DFT results

[r²SCAN] P at the Σ17 (410)[001] symmetric tilt grain boundary in fcc Cu, one solute atom per 0.79 nm² (remark: not checked against measurements): free-surface segregation energy, ΔE_seg^FS, relative to substitutional solute in bulk Cu, for the lowest-energy site on either fracture surface (negative = segregation favored) = -1.61 eV